Simulation summary

| Compound | Symmetry | Method | Absorption of a small sphere in water (400 to 700 nm) [μm²/μm³] | Absorption of a small sphere in water (700 to 1350 nm) [μm²/μm³] |
|---|---|---|---|---|
| Sc2AuIn | Fm-3m | r2SCAN meta-GGA | 17 | 9.0 |